Calculated properties

HgSnPb2Se4 (P2/m)
functional: r²SCAN
density of electronic states g(E) within roughly 0.2 eV on either side of the Fermi level: 0.106 states/eV per atom